Simulation summary

formula, space group, functional, min. Al–1NN distance [angstrom], longest Al–X distance (X = first-shell neighbor) [angstrom]
monoclinic Ga2Al3P5, Cm, r2SCAN, 2.364, 2.369
monoclinic aluminium niobate, C2/m, r2SCAN, 1.838, 1.966